* SrGe₂O₅ in Pbam: DFT-HSE06 enthalpy of formation -2.1 eV per atom